compound & system & functional & remark & work function change upon coating [eV] \\
\hline
clean Rh(111) & ordered monolayer of the carboxylic acid C12H22O2 (R-COOH → RCOO* + ½ H2, R = undec-10-enyl), 4.02 molecules/nm², 1 per cell & r2SCAN+rVV10 on rev-vdW-DF2 geometries & this kind of calculation missed its lab check; such changes were mostly too negative & -1.09 \\